Computed values

Within r2SCAN+rVV10, Mg-doped, O-deficient tetragonal Hf0.5Zr0.5O2 (P42/nmc) with Mg on 3.12% of cation sites and compensating vacancies on 1.56% of O sites (epitaxial constraint: polar phase (001), biaxial strain +1%, orientation of lowest energy for this phase, 1 SQS, Zr16Hf15MgO63) (remark: the tetragonal cell is distorted, and is tetragonal only on average) is found to have a Mg effective coordination number of 4.5, an average bond distance of Mg to its bonded neighbors of 2.060 angstrom, a Hf effective coordination number of 6.3, an average bond distance of Hf to its bonded neighbors of 2.126 angstrom, a Zr effective coordination number of 6.3 and an average bond distance of Zr to its bonded neighbors of 2.145 angstrom.
Within r2SCAN+rVV10, Mg-doped monoclinic ZrO2 (P21/c) with Mg on 3.12% of cation sites and charge-compensating vacancies on 1.56% of O sites (epitaxial constraint: polar phase (001), biaxial strain -3%, orientation of lowest energy for this phase, 1 SQS, Zr31MgO63) is found to have a Mg effective coordination number of 5.7, an average bond distance of Mg to its bonded neighbors of 2.082 angstrom, a Zr effective coordination number of 6.5, an average bond distance of Zr to its bonded neighbors of 2.111 angstrom, an O effective coordination number of 3.4 and an average bond distance of O to its bonded neighbors of 2.110 angstrom.
Within r2SCAN+rVV10, polar orthorhombic (Pca21) HfO2 with Mg on 3.12% of the cation sites and compensating vacancies on 1.56% of the O sites (clamped to the polar phase's (111) plane at 0% biaxial strain, in its own lowest orientation, one quasi-random Hf31MgO63 cell) is found to have a Mg effective coordination number of 5.6, an average bond distance of Mg to its bonded neighbors of 2.105 angstrom, a Hf effective coordination number of 6.7, an average bond distance of Hf to its bonded neighbors of 2.128 angstrom, an O effective coordination number of 3.4 and an average bond distance of O to its bonded neighbors of 2.127 angstrom.
rock-salt-structured MgO with Mg-site Be substitution (2 in 16 f.u.) (single quasirandom cell, (001) film, biaxial strain ε∥ = -1%, SG P1) was studied in r2SCAN+rVV10 (remark: not checked against measurements), where its effective coordination number (ECoN) of Mg equals 5.9, its greatest distance of any Mg atom from its ideal site equals 0.11 angstrom and its greatest distance of any O atom from its ideal site equals 0.19 angstrom.